Calculated properties

[hybrid DFT (HSE06)] diamond cubic Si in Fd-3m, As on Si's site next to interstitial N, charge +1, spin 1/2, about C1 symmetry, nucleus: Si with 4 Si at 2.33 to 2.36 Å, 3.72 Å from the atom with the most spin, the lower in isotropic coupling's size of 2 such (remark: this charge is never the stable one; the isotropic part lacks core polarization): ²⁹Si HFC Axx (principal value of smallest magnitude) = -20.4 MHz, ²⁹Si A-tensor principal component of second-largest magnitude = -21.3 MHz, ²⁹Si HF tensor principal value Aii (largest in magnitude) = -31.0 MHz